Computed values

amorphous SiO2 with 4.1 OH per nm², band of the symmetric Si-Cl stretch of Cl bonded to Si (one mode per cell) at the reacting site after the step O-H* + SiCl4 → O-SiCl3* + HCl, 1.5 nm² cell by DFT-PBEsol (remark: one small patch, and a learned potential made the glass; another conformer than in r2SCAN+rVV10; the product may have lower forms) -> average length of the stretching bonds 2.036 angstrom